DFT (r2SCAN) run on non-crystalline InGaZnO4 formed by cooling at 270 kelvin per picosecond, O atom (bonded to 1 In, 2 Ga and 1 Zn; to 1 In and 2 Ga without the defect; 3.92 Å from the defect) at an O vacancy holding one H (charge +1; as H on metal; the missing O was bonded to 1 In and 3 Zn; nearest metals Zn at 1.9 Å, Zn at 1.9 Å, Zn at 2.3 Å, In at 2.4 Å and Ga at 3.6 Å) (remark: such values missed their lab check; a learned potential made the glass) finished: quadrupole coupling C_Q of ¹⁷O = 2.86 MHz, field-gradient asymmetry η = 0.54
DFT (r2SCAN) run on non-crystalline In–Ga–Zn oxide with [In]:[Ga]:[Zn] = 3:1:2, O atom (bonded to 2 In, 1 Ga and 1 Zn at 1.84 to 2.60 Å), defect-free, quenched sample 4 (remark: such values missed their lab check; a learned potential made the glass) finished: quadrupole coupling C_Q of ¹⁷O = 4.25 MHz, field-gradient asymmetry η = 0.32
HSE06 on r2SCAN geometries run on amorphous In-Ga-Zn oxide (In:Ga:Zn = 1:3:6), O atom (of a hydroxyl; neighbours Zn at 2.04 Å (which has 5 O), Zn at 2.05 Å (4 O), Ga at 2.11 Å (5 O); H at 0.974 Å; 0.97 Å from the defect) at interstitial H (charge -1; as a hydroxyl; nearest metals Zn at 2.5 Å, Zn at 2.6 Å, Zn at 2.7 Å, Ga at 2.8 Å and Ga at 2.8 Å) (remark: such values missed their lab check; a learned potential made the glass; metals trap two of the electrons, and in HSE06 such forms are almost never as stable as charge +1) finished: quadrupole coupling C_Q of ¹⁷O = -5.96 MHz, field-gradient asymmetry η = 0.39
HSE06 on r2SCAN geometries run on non-crystalline In–Ga–Zn oxide with [In]:[Ga]:[Zn] = 2:1:1, O atom (bonded to 1 In, 1 Ga and 2 Zn; 3.88 Å from the defect) at an O vacancy holding one H (charge +1; as H on metal; the missing O was bonded to 2 Ga and 1 Zn; nearest metals Ga at 1.9 Å, Zn at 1.9 Å, Ga at 2.4 Å, Ga at 2.4 Å and Ga at 3.4 Å) (remark: such values missed their lab check; a learned potential made the glass) finished: quadrupole coupling C_Q of ¹⁷O = 2.39 MHz
HSE06 on r2SCAN geometries run on non-crystalline In–Ga–Zn oxide with [In]:[Ga]:[Zn] = 1:2:1, O atom (bonded to 1 In, 2 Ga and 1 Zn; 3.14 Å from the defect) at an O vacancy (charge 0; the missing O was bonded to 1 In, 2 Ga and 1 Zn; nearest metals In at 1.4 Å, Ga at 1.8 Å, Zn at 2.5 Å, Ga at 2.5 Å and Ga at 3.5 Å) (remark: such values missed their lab check; a learned potential made the glass) finished: quadrupole coupling C_Q of ¹⁷O = -1.42 MHz